First-principles data

formula  space group  theory  result
TiAg  P4/mmm  hybrid DFT (HSE06)  C44 65.50 GPa
HfRh4Cu2Si  P4/mmm  MACE-MPA-0 (machine-learned potential)  C44 109.8 GPa; νH 0.342; longitudinal wave velocity of the polycrystalline aggregate 5.370 km/s; vt (polycrystal) 2.631 km/s; θD from the mean sound velocity 365.4 K
MgBi2O6  P-31m  DFT (PBEsol)  C44 46.85 GPa; νH 0.303; longitudinal wave velocity of the polycrystalline aggregate 4.651 km/s; vt (polycrystal) 2.471 km/s; θD from the mean sound velocity 350.5 K
tetragonal intermetallic TaW7  P4/mmm, tetragonal  GFN1-xTB (tight binding)  C44 200.9 GPa; νH 0.293; longitudinal wave velocity of the polycrystalline aggregate 5.372 km/s; vt (polycrystal) 2.906 km/s; θD from the mean sound velocity 378.5 K
tetragonal intermetallic Rh8Fe  I4/mmm, tetragonal  SevenNet-l3i5 (machine-learned potential)  C44 148.8 GPa; νH 0.331; longitudinal wave velocity of the polycrystalline aggregate 5.758 km/s; vt (polycrystal) 2.895 km/s; θD from the mean sound velocity 401.8 K
trigonal CdHg5S5Se  P3m1, trigonal  DFT (PBEsol)  C44 13.07 GPa; νH 0.378; longitudinal wave velocity of the polycrystalline aggregate 3.305 km/s; vt (polycrystal) 1.463 km/s; θD from the mean sound velocity 165.9 K
YSb2O4Cl  P4/mmm  MACE-MPA-0 (machine-learned potential)  C44 20.01 GPa; νH 0.295; longitudinal wave velocity of the polycrystalline aggregate 4.840 km/s; vt (polycrystal) 2.612 km/s; θD from the mean sound velocity 346.1 K
trigonal Ta2HfSiC4  P3m1, trigonal  PET-OMat-S (machine-learned potential)  C44 55.78 GPa; νH 0.350; longitudinal wave velocity of the polycrystalline aggregate 5.315 km/s; vt (polycrystal) 2.551 km/s; θD from the mean sound velocity 356.5 K
cubic SrMoF6 (strontium molybdenum fluoride)  Fm-3m, cubic  DFT (PBEsol)  C44 5.39 GPa; νH 0.342